First-principles data

Calculations on monoclinic As1 P1 Ru1 in P2/m with r²SCAN, averaged at 300 K yield an average hole effective mass of 0.27 m₀. With r²SCAN+rVV10, we obtain for NaPbBiSe3 in Pm an energy relative to competing phases of 19 meV atom⁻¹. With r²SCAN+rVV10, we obtain for monoclinic KCd$_{3}$Cl$_{7}$·4H$_{2}$O in P2$_{1}$/m a D$_{calc}$ of 3.17 g/cm³, an energy relative to competing phases of -7 meV atom⁻¹ and a cohesive energy per atom of 3.25 eV atom⁻¹. Calculations on monoclinic F5 H4 N1 O2 in C2 with optB86b-vdW yield a D$_{calc}$ of 1.82 g/cm³ and an energy relative to competing phases of 35 meV atom⁻¹. Calculations on tetragonal Be4 P2 Rh2 Sr1 in P4/mmm (element: Rh) with r2SCAN meta-GGA yield an average screening-induced shift of the rhodium 3d5/2 level of 0.48 eV. With PBEsol with the coupling to phonons, we obtain for tetragonal K1 P2 Rh2 in I4/mmm an electronic specific heat coefficient γ of 4.02 mJ/(mol K²). With DFT (PBEsol), we obtain for Ti$_{3}$GeC$_{2}$ MAX phase a λ × mean-squared phonon energy of 462 meV² and an ω$_{ln}$ of 31.5 meV. Calculations on orthorhombic Ba1 Ni1 O5 Y2 in Immm with r²SCAN+U yield an enthalpy of formation of -3.13 eV atom⁻¹. With r²SCAN, of the electrons alone, we obtain for trigonal C6 N6 Pb2 Ru1 in P-3 a n$_{max}$ − n$_{min}$ of 0.088 and an optical refractive index of 1.987. Calculations on KSrBi in P4/nmm with r²SCAN+rVV10 (remark: without LO-TO splitting) yield a highest-frequency Γ mode without LO–TO splitting of 136 cm-1. With r2SCAN meta-GGA, we obtain for orthorhombic Ba1 In2 Ni1 in Cmcm a volume per atom of 26.8 Å³/atom. Calculations on trigonal ordered SiI$_{0.5}$Cl$_{0.5}$ in P3m1 with an independent-particle absorption spectrum (r²SCAN+rVV10, shifted to HSE06's gap) yield a birefringence at 589 nm of 0.130, an index of refraction at 589 nm of 2.59 and a computed absorption onset offset E$_{onset}$ − E$_{g}$ of 0.28 eV. With r²SCAN+rVV10, we obtain for tetragonal Cd1 Se4 Si1 Tl2 in I-42m an enthalpy of formation of -0.60 eV atom⁻¹. Calculations on Li3TiB4H in P-6m2 with r2SCAN meta-GGA yield a D$_{calc}$ of 2.01 g/cm³, an energy relative to competing phases of 45 meV atom⁻¹, a cohesive energy per atom of 4.59 eV atom⁻¹ and an electronic density of states at the Fermi level N(E$_{F}$) of 0.09 per eV per atom. Calculations on orthorhombic Mn1 Ni3 O4 in Cmmm with r²SCAN+U, at 300 K with vibrations yield an atomic volume at room temperature with phonon contributions (r2SCAN+U) of 9.69 Å³/atom. With r²SCAN+rVV10 with independent particles and G0W0's gap, where absorption reaches 1 per μm, we obtain for PtSc6Cl10 in P-1 (gap: G0W0, wavelength: 589, thickness: 30) (remark: by direct transitions alone, 0.16 eV above the indirect gap) an E(α = 1 μm⁻¹) of 1.58 eV. With r²SCAN+rVV10, we obtain for Cs4ZrTe3Se in R3c an enthalpy of formation of -1.37 eV atom⁻¹. Calculations on rhombohedral Al4 As6 Ga3 Si3 in R3m with r2SCAN meta-GGA yield a volume per atom of 22.4 Å³/atom. Calculations on rhombohedral potassium lanthanum sulfide in R-3m with r2SCAN meta-GGA yield a high-frequency dielectric constant of 4.35, a min. optical phonon freq. (Γ point) of 96 cm-1, a highest Γ-point phonon frequency including LO–TO splitting of 290 cm-1, a lowest polar transverse optical phonon frequency ω$_{TO}$ of 150 cm-1 and a birefringence Δn at zero frequency of 1.04. With r²SCAN+rVV10, we obtain for MgCu2-type BaRh$_{2}$ a volume per atom of 19.9 Å³/atom. With r²SCAN+rVV10, we obtain for rhombohedral Ag1 K2 Sb1 in R3m a D$_{calc}$ of 4.18 g/cm³, an energy relative to competing phases of 95 meV atom⁻¹ and a cohesive energy per atom of 2.34 eV atom⁻¹. Calculations on tetragonal lithium hexafluorozirconate in P4$_{2}$/mnm with r2SCAN meta-GGA (remark: without LO-TO splitting) yield a highest-frequency Γ mode without LO–TO splitting of 619 cm-1. With r²SCAN+rVV10, we obtain for RbAgTe in P63/mmc a DOS effective mass of electrons m$_{de}$ of 0.14 m₀, a minimum directional electron effective mass of 0.09 m₀, a maximum directional electron effective mass of 0.43 m₀, an energy separation to the next conduction band at the CBM of 0.61 eV, a hole density-of-states effective mass of 0.92 m₀ and a hole effective mass in the lightest direction of 0.25 m₀. With PBEsol with the coupling to phonons, we obtain for LiCaAl2Si2 in P63/mmc an electronic specific heat coefficient γ of 4.42 mJ/(mol K²).